Simulation summary

compound & case & method & remark & segregation energy relative to the most stable bulk Mo site (negative = bound) [eV] \\
\hline
asymmetric Σ75 boundary between bcc Mo grains with (3 -4 0) and (2 -11 10) boundary planes, misorientation 52.2°, with an interstitial O atom & rank 11 among 142 sites, lowest MLIP energy first, solute density 0.67 nm⁻² & DFT-PBEsol & not checked against measurements & -2.18 \\